crystal  case  theory  remark  isotropic ¹¹⁵In hyperfine coupling [MHz]  principal ¹¹⁵In hyperfine value (smallest in size) [MHz]  principal ¹¹⁵In hyperfine value (middle in size) [MHz]  principal ¹¹⁵In hyperfine value (largest in size) [MHz]
amorphous InGaZnO4  In atom (neighbours O at 2.00, 2.06, 2.17, 2.18 and 2.24 Å; nearest metal Zn at 3.09 Å; 4.73 Å from the defect) at an O vacancy holding two H (charge +1; as H2; the missing O was bonded to 2 In and 1 Ga; nearest metals In at 2.1 Å, Ga at 2.3 Å, In at 3.0 Å, Ga at 3.7 Å and Ga at 3.8 Å)  HSE06 on r²SCAN geometries  not checked against measurements; a learned potential made the glass; it may ionize in a larger cell; this method's Ga and In couplings were 30 to 70% too small in two measured radicals; the isotropic part lacks core polarization; this form is never the stable one in HSE06  155  154  155  157